r²SCAN+rVV10 run on unsupported 5-cation-layer (111) slab cleaved from ferroelectric o-Hf0.5Zr0.5O2 (Pca21), [001] polar axis, Hf and Zr on alternating atomic planes, HF adsorbed on both surfaces at 4 per 45 Å² each (remark: not checked against measurements; includes the effect of the field from its faces' net charge) finished: excess stress per surface in the direction of the 7.14 Å cell edge (positive values tensile) = -0.75 N/m, excess stress per surface transverse to the 7.14 Å cell edge (positive values tensile) = 0.23 N/m, absolute off-diagonal in-plane component of the excess stress tensor per face, with one axis along the 7.14 Å cell edge = 0.15 N/m